{"compound": "amorphous InGaZnO4", "system": "O atom (bonded to 1 In and 3 Ga; to 3 Ga without the defect; 3.47 Å from the defect) at an O vacancy (charge +2; the missing O was bonded to 1 Ga and 2 Zn; nearest metals Zn at 2.6 Å, Zn at 2.8 Å, Zn at 2.9 Å, Ga at 2.9 Å and Ga at 3.5 Å)", "method": "r2SCAN meta-GGA", "remark": "such values missed their lab check; a learned potential made the glass", "¹⁷O quadrupolar coupling constant C_Q [MHz]": 2.26, "η_Q": 0.72}